Simulation summary

With r2SCAN+rVV10//rev-vdW-DF2, we obtain for CH<sub>3</sub>C(CH<sub>3</sub>)NCH* → CH<sub>3</sub>C(CH<sub>3</sub>)N* + CH* on Al-terminated NiAl(100) (remark: not checked against measurements) a reaction energy (each species adsorbed separately) of -1.07 eV.